Calculated properties

compound	symmetry	theory	magnetization M [μB per atom]
orthorhombic Al2O9Re2	#36	r2SCAN meta-GGA	0.00
rhombohedral Mo2O3	#167	r2SCAN+U	0.00